BaEu4Mg in P4/mmm / PBEsol / average DOS within approximately ±0.2 eV of the Fermi level 1.628 states/eV per atom / electron spin polarization in an energy window around EF 44.30 % / G_Hill 11.40 GPa / E_VRH 27.69 GPa / elastic stiffness constant C11 29.99 GPa / elastic stiffness constant C12 5.66 GPa
CuAl2Se4 in I-42m / LDA (VWN) / average DOS within approximately ±0.2 eV of the Fermi level 0.568 states/eV per atom
Pt3Au6ZnHg2 in Cmm2 / BEEF-vdW / mean atomic volume 18.3 Å^3/atom
Pb2Sn2Se3Te in Pmmm / HSE06 / mean atomic volume 29.6 Å^3/atom
InGa3Al2Sb6 in Pmm2 / PBEsol / incompressibility 51 GPa
TaRh in Cmcm / r²SCAN+rVV10 / mean atomic volume 15.9 Å^3/atom
InCu2SiS4 in I-42m / r2SCAN / mean atomic volume 19.8 Å^3/atom
Ga5P2As3 in C2 / SOGGA / mean atomic volume 21.3 Å^3/atom